With r2SCAN+rVV10, we obtain for rhombohedral TlZn<sub>3</sub>PTe<sub>3</sub> (space group R3m) a formation energy of -0.35 eV per atom.
Calculations on Rh12Te5 (space group I4/m) with DFT (r2SCAN) yield a formation energy of -0.12 eV per atom.
With DFT (r2SCAN), we obtain for tetragonal cesium cobalt manganese sulfide Cs<sub>2</sub>CoMn<sub>2</sub>S<sub>4</sub> (space group I-42d) a formation energy of -1.16 eV per atom.
With r2SCAN+U, we obtain for orthorhombic cesium chromium chloride CsCrCl<sub>3</sub> (space group Cmcm) a formation energy of -1.77 eV per atom.
Calculations on hexagonal Y-Hg compound YHg<sub>2</sub> (space group P6/mmm) with DFT-PBE yield a formation energy of -0.43 eV per atom.
With DFT-PBE, we obtain for tetragonal tantalum niobium boride Ta<sub>2</sub>NbB<sub>2</sub> (space group P4/mbm) a formation energy of -0.67 eV per atom.
Calculations on hexagonal titanium tin silicide Ti<sub>5</sub>Sn<sub>3</sub>Si (space group P6<sub>3</sub>/mcm) with DFT (r2SCAN) yield a formation energy of -0.54 eV per atom.
With DFT-PBE, we obtain for tetragonal rubidium manganese chromium fluoride RbMnCrF<sub>6</sub> (space group P4<sub>2</sub>/mmc) a formation energy of -2.60 eV per atom.
With DFT (r2SCAN), we obtain for orthorhombic calcium manganese copper silicide Ca<sub>2</sub>MnCuSi<sub>2</sub> (space group Pccm) a formation energy of -0.45 eV per atom.
Calculations on AgCu2VSe4 (space group P-42m) with r2SCAN+rVV10 yield a formation energy of -0.48 eV per atom.
Calculations on orthorhombic Na<sub>3</sub>SbS<sub>4</sub> (space group Cmc2<sub>1</sub>) with DFT-PBE yield a formation energy of -0.77 eV per atom.
With DFT (r2SCAN), we obtain for orthorhombic thallium lead vanadium oxide TlPbVO<sub>4</sub> (space group Ama2) a formation energy of -1.92 eV per atom.
With DFT (r2SCAN), we obtain for monoclinic CsLiAs<sub>2</sub>O<sub>6</sub> (space group C2) a formation energy of -1.62 eV per atom.
Calculations on RbZnP3O9 (space group R3) with DFT (r2SCAN) yield a formation energy of -2.23 eV per atom.
With DFT-PBE, we obtain for tetragonal UTeSe (space group P4/nmm) a formation energy of -0.79 eV per atom.
With DFT (r2SCAN), we obtain for Y7Pt8As5 (space group P4/mmm) a formation energy of -1.32 eV per atom.
With DFT (r2SCAN), we obtain for NdMg3Pt3In2 (space group Amm2) a formation energy of -0.77 eV per atom.
With r2SCAN+D4, we obtain for monoclinic lithium gadolinium bismuth iodide Li<sub>2</sub>GdBiI<sub>6</sub> (space group P2<sub>1</sub>/m) a formation energy of -1.22 eV per atom.
With DFT (r2SCAN), we obtain for EuIrAs (space group I41md) a formation energy of -0.93 eV per atom.
Calculations on trigonal Ti<sub>2</sub>SbTe<sub>2</sub> (space group P-3m1) with r2SCAN+D4 yield a formation energy of -0.67 eV per atom.
Calculations on orthorhombic cerium rhodium germanide CeRhGe<sub>2</sub> (space group Cmcm) with DFT (r2SCAN) yield a formation energy of -0.88 eV per atom.
Calculations on triclinic Cs<sub>6</sub>Gd<sub>2</sub>I<sub>5</sub>Cl<sub>7</sub> (space group P1) with DFT-PBE yield a formation energy of -1.92 eV per atom.
Calculations on NaHfI5 (space group C2/m) with DFT (r2SCAN) yield a formation energy of -1.14 eV per atom.
Calculations on trigonal sodium lanthanum iron chloride Na<sub>2</sub>La<sub>2</sub>Fe<sub>2</sub>Cl<sub>3</sub> (space group P-3m1) with DFT-PBE yield a formation energy of -1.21 eV per atom.